Compound & Case & Functional & Remark & E$_{th}$ (thermochemical, 0 K) [eV] \\
\hline
gas-phase dissociative ionization e⁻ + PtMe3 → PtMe2⁺ + CH3 + 2 e⁻ & - & PBE0-D3(BJ)//ωB97X-D3(BJ) & not checked against measurements & 9.61 \\
gas-phase dissociative ionization e⁻ + SiEtF3 → SiF3 + C2H5⁺ + 2 e⁻ & - & CCSD(T)//ωB97X-D3(BJ) & not checked against measurements & 12.28 \\
AlFCl + H⁻ channel of DEA to gaseous AlHFCl & - & r²SCAN-D4//ωB97X-D3(BJ) & not checked against measurements & 2.74 \\
gas-phase dissociative ionization e⁻ + (CH2SiCl2)2 → C2H4Cl3Si2 (SMILES Cl[Si]1C[Si](Cl)(Cl)C1) + Cl⁺ + 2 e⁻ & parent molecule: 1,1,3,3-tetrachloro-1,3-disilacyclobutane & CCSD(T)//ωB97X-D3(BJ) & not checked against measurements & 17.63 \\
gas-phase dissociative electron attachment e⁻ + MoO2Cl(NMe2) → MoO2Cl + NMe2⁻ & - & ωB97M-V//ωB97X-D3(BJ) & not checked against measurements & 3.08 \\
the gas-phase dissociative electron attachment e⁻ + MoCl4(NCMe)2 → MoCl3(NCMe)2 + Cl⁻ & NCMe: acetonitrile & r²SCAN-D4//ωB97X-D3(BJ) & not checked against measurements & -0.49 \\
the gas-phase dissociative ionization e⁻ + MoO(NH2)2 → Mo(NH2)2⁺ + O + 2 e⁻ & - & r²SCAN-D4//ωB97X-D3(BJ) & not checked against measurements; a ground state's spin is unsure & 13.35 \\
IrO$_{2}$Br⁺ formation from gas-phase IrO$_{2}$Br$_{2}$ (e⁻ + IrO$_{2}$Br$_{2}$ → IrO$_{2}$Br⁺ + Br + 2e⁻) & - & CCSD(T)//ωB97X-D3(BJ) & not checked against measurements; some of this molecule's thresholds have a large triples correction & 10.84 \\
BH⁺ formation from gas-phase B(O)H (e⁻ + B(O)H → BH⁺ + O + 2e⁻) & - & B2GP-PLYP-D3(BJ)//ωB97X-D3(BJ) & not checked against measurements & 19.15 \\
gas-phase dipolar dissociation e⁻ + FeCl(CO)$_{4}$ → FeCl(CO)$_{3}$⁻ + CO⁺ + e⁻ & - & PBE0-D3(BJ)//ωB97X-D3(BJ) & not checked against measurements; the double hybrid and the other functionals disagree & 12.27 \\
the gas-phase ion-pair formation e⁻ + Ta(CH2Ph)Cl4 → TaCl4⁻ + CH2Ph⁺ + e⁻ & - & PBE0-D3(BJ)//ωB97X-D3(BJ) & not checked against measurements; a ground state's spin is unsure & 7.47 \\
gas-phase dissociative ionization e⁻ + AlCl3(NMe3) → AlCl2(NMe3)⁺ + Cl + 2 e⁻ & - & ωB97M-V//ωB97X-D3(BJ) & not checked against measurements & 11.19 \\